Computed values

Migration of the Mo(W)–V(W) pair in W (path: the lowest for long-range travel) was studied in PBEsol (remark: a rival form or path lies close; this method missed its lab check), where its migration barrier at a hydrostatic volumetric strain of -1.5% equals 1.757 eV, its migration barrier at a hydrostatic volumetric strain of +1.5% equals 1.721 eV, its migration energy at -2% biaxial strain in the (110) plane for the most favorable orientation equals 1.628 eV, its migration energy at +2% biaxial strain in the (110) plane for the most favorable orientation equals 1.593 eV, its activation energy for migration in the most favorable orientation, uniaxially stressed along [100] to -1% strain equals 1.737 eV and its activation energy for migration in the most favorable orientation, uniaxially stressed along [100] to +1% strain equals 1.726 eV.

Interstitial zinc (Zn(i)) diffusion in AlAs (aluminum arsenide) (path: the lowest for long-range travel, charge 0) was studied in r²SCAN (remark: a rival form or path lies close; not checked against measurements), where its migration barrier at a hydrostatic volumetric strain of -1.5% equals 1.051 eV, its migration barrier at a hydrostatic volumetric strain of +1.5% equals 1.007 eV, its migration energy at -2% biaxial strain in the (001) plane for the most favorable orientation equals 1.034 eV, its migration energy at +2% biaxial strain in the (001) plane for the most favorable orientation equals 0.967 eV, its activation energy for migration in the most favorable orientation, uniaxially stressed along [110] to -1% strain equals 0.998 eV and its activation energy for migration in the most favorable orientation, uniaxially stressed along [110] to +1% strain equals 0.974 eV.

Zn migration by the interstitial mechanism in wurtzite BeO (space group P63mc) (path: the lowest for long-range travel within one plane, charge +2) was studied in r²SCAN (remark: not checked against measurements), where its migration barrier at a hydrostatic volumetric strain of -1.5% equals 1.100 eV, its migration barrier at a hydrostatic volumetric strain of +1.5% equals 1.069 eV, its migration energy at -2% biaxial strain in the (001) plane equals 1.032 eV, its migration energy at +2% biaxial strain in the (001) plane equals 1.090 eV, its activation energy for migration in the most favorable orientation, uniaxially stressed along [100] to -1% strain equals 1.080 eV and its activation energy for migration in the most favorable orientation, uniaxially stressed along [100] to +1% strain equals 1.089 eV.

Interstitial sulfur (S(i)) diffusion in InP (indium phosphide) (path: the lowest for long-range travel, charge 0) was studied in r²SCAN (remark: this method missed its lab check), where its migration barrier at a hydrostatic volumetric strain of -1.5% equals 0.920 eV, its migration barrier at a hydrostatic volumetric strain of +1.5% equals 0.887 eV, its migration energy at -2% biaxial strain in the (001) plane for the most favorable orientation equals 0.882 eV, its migration energy at +2% biaxial strain in the (001) plane for the most favorable orientation equals 0.861 eV, its activation energy for migration in the most favorable orientation, uniaxially stressed along [110] to -1% strain equals 0.903 eV and its activation energy for migration in the most favorable orientation, uniaxially stressed along [110] to +1% strain equals 0.940 eV.